1. MgZrCu3 (Cmcm): r2SCAN nearest neighbours (Cu–Cu) 2.47 Å, nearest neighbours (Mg–Cu) 2.67 Å, nearest neighbours (Zr–Cu) 2.85 Å
2. TiNbNi14 (P4/mmm): r2SCAN nearest neighbours (Ni–Ni) 2.46 Å, nearest neighbours (Nb–Ni) 2.51 Å, nearest neighbours (Ti–Ni) 2.51 Å
3. monoclinic C13H9BrF5N (Pc): r²SCAN+rVV10 nearest neighbours (H–N) 1.05 Å, nearest neighbours (C–H) 1.08 Å, nearest neighbours (C–F) 1.33 Å, nearest neighbours (C–C) 1.38 Å, nearest neighbours (H–Br) 2.16 Å
4. orthorhombic rubidium hafnium titanium nitride RbHfTiN3 (Cmcm): r2SCAN nearest neighbours (Ti–N) 1.83 Å, nearest neighbours (Hf–N) 2.03 Å, nearest neighbours (Rb–N) 2.87 Å
5. trigonal Gd2GeI2 (P-3m1): r²SCAN+rVV10 nearest neighbours (Gd–Ge) 2.92 Å, nearest neighbours (Gd–I) 3.17 Å
6. cubic barium rhodium arsenide BaRhAs (P213): r²SCAN+rVV10 nearest neighbours (Rh–As) 2.39 Å, nearest neighbours (Ba–Rh) 3.13 Å
7. monoclinic K2Cd3Ge2S8 (C2): r²SCAN+rVV10 nearest neighbours (Ge–S) 2.20 Å, nearest neighbours (Cd–S) 2.43 Å, nearest neighbours (K–S) 3.10 Å
8. davidlloydite (Zn3(AsO4)2·4H2O): r2SCAN nearest neighbours (H–O) 0.98 Å, nearest neighbours (As–O) 1.68 Å, nearest neighbours (Zn–O) 1.94 Å
9. hexagonal Y-Ru-In compound Y10RuIn3 (P63/mmc): r2SCAN nearest neighbours (Y–Ru) 2.77 Å, nearest neighbours (Y–In) 3.14 Å
10. rhombohedral Y2CBi (R-3m): r2SCAN nearest neighbours (Y–C) 2.51 Å, nearest neighbours (Y–Bi) 3.32 Å
11. C36H38N4O2 (C2): r²SCAN+rVV10 nearest neighbours (H–N) 1.03 Å, nearest neighbours (C–H) 1.08 Å, nearest neighbours (C–N) 1.29 Å, nearest neighbours (C–O) 1.36 Å, nearest neighbours (C–C) 1.38 Å
12. orthorhombic Ca-La-Au compound CaLa3Au2 (Pmc21): r2SCAN nearest neighbours (La–Au) 3.04 Å, nearest neighbours (Ca–Au) 3.08 Å
13. cubic palladium ditelluride (Pa-3): r2SCAN nearest neighbours (Pd–Te) 2.76 Å
14. monoclinic KCrGeS3 (P21/m): r2SCAN nearest neighbours (Ge–S) 2.31 Å, nearest neighbours (Cr–S) 2.38 Å, nearest neighbours (K–S) 3.18 Å
15. trigonal potassium lithium chromium bromide K2LiCrBr6 (P-3m1): r²SCAN+U+rVV10 nearest neighbours (Cr–Br) 2.52 Å, nearest neighbours (Li–Br) 2.65 Å, nearest neighbours (K–Br) 3.49 Å
16. Au5Ge (Cmmm): r2SCAN nearest neighbours (Au–Au) 2.81 Å, nearest neighbours (Au–Ge) 2.84 Å
17. tetragonal La-Mg-Ga compound La6MgGa (I4/mmm): r2SCAN nearest neighbours (La–Ga) 3.33 Å, nearest neighbours (La–Mg) 3.33 Å, nearest neighbours (La–La) 3.75 Å
18. tetragonal cerium orthoniobate: r²SCAN+U nearest neighbours (Nb–O) 1.87 Å, nearest neighbours (Ce–O) 2.47 Å
19. orthorhombic niobium platinum nitride Nb2PtN (Cmcm): r2SCAN nearest neighbours (Nb–N) 2.18 Å, nearest neighbours (Nb–Pt) 2.70 Å
20. CsTi3F9 (C2/m): r²SCAN+U nearest neighbours (Ti–F) 1.98 Å, nearest neighbours (Cs–F) 3.29 Å
21. trigonal actinium aluminum silicide Ac3Al4Si6 (P-3m1): r2SCAN nearest neighbours (Si–Si) 2.46 Å, nearest neighbours (Al–Si) 2.53 Å, nearest neighbours (Ac–Si) 3.21 Å
22. orthorhombic scandium nickel telluride Sc5Ni2Te2 (Pnma): r2SCAN nearest neighbours (Sc–Ni) 2.58 Å, nearest neighbours (Sc–Te) 2.91 Å
23. orthorhombic La-Pd-Zn compound La3Pd3Zn (Cmcm): r2SCAN nearest neighbours (Pd–Zn) 2.66 Å, nearest neighbours (Pd–Pd) 2.89 Å, nearest neighbours (La–Pd) 3.01 Å
24. La2Rh3ZnP4 (P-4m2): r2SCAN nearest neighbours (Rh–P) 2.36 Å, nearest neighbours (Zn–P) 2.51 Å, nearest neighbours (La–P) 3.15 Å
25. monoclinic beryllium plutonium fluoride BePuF5 (C2/c): r2SCAN nearest neighbours (Be–F) 1.55 Å, nearest neighbours (Pu–F) 2.28 Å
26. monoclinic strontium palladium antimonide Sr2Pd3Sb2 (P21/c): r²SCAN+rVV10 nearest neighbours (Pd–Sb) 2.59 Å, nearest neighbours (Sr–Pd) 3.06 Å
27. TaTcIrAl (F-43m): r2SCAN nearest neighbours (Ta–Ir) 2.68 Å, nearest neighbours (Ta–Tc) 2.68 Å, nearest neighbours (Tc–Al) 2.68 Å
28. monoclinic sodium platinum scandium oxide Na4PtSc3O8 (C2/m): r2SCAN nearest neighbours (Pt–O) 2.09 Å, nearest neighbours (Sc–O) 2.10 Å, nearest neighbours (Na–O) 2.25 Å
29. tetragonal potassium sodium nickel oxide KNa2NiO2 (I4/mmm): r2SCAN nearest neighbours (Ni–O) 1.75 Å, nearest neighbours (Na–O) 2.37 Å, nearest neighbours (K–O) 2.79 Å
30. monoclinic barium scandium sulfide Ba5ScS6 (C2/m): r²SCAN+rVV10 nearest neighbours (Sc–S) 2.74 Å, nearest neighbours (Ba–S) 3.08 Å
31. bcc elemental rubidium: r2SCAN nearest neighbours (Rb–Rb) 4.97 Å
32. monoclinic Mg-Ru-Zn compound Mg8RuZn2 (C2/m): r2SCAN nearest neighbours (Mg–Ru) 2.70 Å, nearest neighbours (Mg–Zn) 2.76 Å, nearest neighbours (Mg–Mg) 2.88 Å